crystal  system  theory  remark  result
reaction Ru(Me-amd)2(CO)2* → Ru(CH3NC(CH3)NCH2)(Me-amd)(CO)2* + H* on Ru(10-11)  Me-amd: N,N'-dimethylacetamidinate  optB88-vdW//rev-vdW-DF2  this method puts whole depositions too far uphill  ΔEr (each adsorbed species calculated separately) -0.41 eV
splitting of CH₂NC* into co-products CH₂* and CN* on the (110) face of molybdenum  -  optB88-vdW//rev-vdW-DF2  not checked against measurements  ΔEr (each adsorbed species calculated separately) -1.15 eV
methyl-functionalized amorphous SiO₂ (model of SiOCH) with 2.8 Si-CH₃/nm² and 1.4 OH/nm²  reaction PhPO3H2 → C6H6O3P* + H* (by O-H scission, opening one of the surface's Si-O bonds; PhPO3H2 = phenylphosphonic acid), 1.45 nm² cell  HSE06-D3(BJ)//r²SCAN+rVV10  not checked against measurements; one patch of a glass that a learned potential made; the slab may have a lower form  adsorbed-product state energy with respect to the isolated reactants -0.70 eV